Calculated properties

With r2SCAN+rVV10, we obtain for SiH2 at the mono-H-terminated Si(111) surface, one H per topmost Si (coverage 0.87 per nm², reacted: SiH3 (with H from the surface, on Si)) a nonlocal dispersion term of the adsorption energy of -0.14 eV.

With r2SCAN+rVV10, we obtain for NH2 on hydroxylated bixbyite In2O3(111) with 3.4 bridging OH per nm² (intact molecule, surface coverage 0.56 nm^-2) (remark: a self-trapped state could be lower; the gap nearly closes, so it's sensitive to the cell and method; a bond of the surface opens) a nonlocal dispersion term of the adsorption energy of -0.16 eV, a zero-point energy change on adsorption of 0.27 eV and a highest harmonic wavenumber of the adsorbate of 3477 cm-1.

With r2SCAN+rVV10, we obtain for adsorbed ZrCl4 on clean Cu2O(111) (intact molecule, surface coverage 0.81 nm^-2) (remark: partly dissociated, with a bond stretched by over 18%; the gap nearly closes, so it's sensitive to the cell and method; a bond of the surface opens) a nonlocal dispersion term of the adsorption energy of -0.64 eV, a zero-point energy change on adsorption of 0.04 eV and a highest harmonic wavenumber of the adsorbate of 411 cm-1.

With r2SCAN+rVV10, we obtain for adsorption structure of XeF2 on unterminated cubic TaN(100), distorted (coverage 0.65 per nm², reacted: split into Xe (on Ta) and 2 × F (on Ta), 2 Xe-F bonds opened) (remark: the thin slab distorts; the surface is metastable, as it has a lower form) a nonlocal dispersion term of the adsorption energy of -0.31 eV.

With r2SCAN+rVV10, we obtain for H2O2 adsorbed on the clean Mo(110) surface (coverage 0.89 per nm², reacted: split into 2 × OH (on Mo), 1 O-O bond opened) a nonlocal dispersion term of the adsorption energy of -0.25 eV.

Calculations on B2H6 adsorbed on bare TiN(111), ending in Ti (coverage 1.08 per nm², reacted: split into 2 × BH2 (on Ti) and 2 × H (on Ti), 4 B-H bonds opened) with r2SCAN+rVV10 (remark: may include a change of the slab's magnetic state; the slab's magnetism is unchecked; the slab's magnetism is probably much exaggerated) yield a nonlocal dispersion term of the adsorption energy of -0.33 eV.

With r2SCAN+rVV10, we obtain for HCl on the bare (110) surface of rutile SnO2 (coverage 0.78 per nm², reacted: split into Cl (on Sn) and H (on O), 1 Cl-H bond opened) a nonlocal dispersion term of the adsorption energy of -0.19 eV.

With r2SCAN+rVV10, we obtain for adsorbed HF on clean GaN(10-10) (coverage 1.01 per nm², reacted: split into F (on Ga) and H (on N), 1 F-H bond opened) a nonlocal dispersion term of the adsorption energy of -0.07 eV.

With r2SCAN+rVV10, we obtain for H2O2 adsorbed on the clean Ti(0001) surface (coverage 0.84 per nm², reacted: split into 2 × OH (on Ti), 1 O-O bond opened) (remark: the slab's magnetism is unchecked; the slab's magnetism is probably much exaggerated) a nonlocal dispersion term of the adsorption energy of -0.22 eV.

Calculations on SOCl2 adsorbed on the clean Ir(111) surface (coverage 0.98 per nm², reacted: split into SO (on Ir) and 2 × Cl (on Ir), 2 S-Cl bonds opened) with r2SCAN+rVV10 yield a nonlocal dispersion term of the adsorption energy of -0.68 eV.

With r2SCAN+rVV10, we obtain for SF6 adsorbate on a clean TiSi2(001) substrate (C54 phase) (coverage 0.64 per nm², reacted: split into SF3 (on Si) and 3 × F (on Ti), 3 S-F bonds opened) (remark: the thin slab distorts; the surface is metastable, as it has a lower form) a nonlocal dispersion term of the adsorption energy of -0.27 eV.

With r2SCAN+rVV10, we obtain for adsorbed ClF3 on clean AlN(10-10) (coverage 1.08 per nm², reacted: split into Cl (on N) and 3 × F (on Al), 3 Cl-F bonds opened) a nonlocal dispersion term of the adsorption energy of -0.23 eV.

With r2SCAN+rVV10, we obtain for AlHMe2 adsorbed on bare Co(0001) (coverage 1.19 per nm², reacted: split into AlCH3 (on Co), H (on Co) and CH3 (on Co), 1 Al-H and 1 Al-C bonds opened) a nonlocal dispersion term of the adsorption energy of -0.46 eV.

With r2SCAN+rVV10, we obtain for WOCl4 adsorbed on bare Ru(0001) (coverage 0.99 per nm², reacted: split into WOCl3 (on Ru) and Cl (on Ru), 1 W-Cl bond opened) a nonlocal dispersion term of the adsorption energy of -0.93 eV.

With r2SCAN+rVV10, we obtain for adsorbed ClF3 on clean RuAl(110) (coverage 1.00 per nm², reacted: split into Cl (on Al and Ru), F (on Al and Ru) and 2 × F (on Al), 3 Cl-F bonds opened) a nonlocal dispersion term of the adsorption energy of -0.33 eV.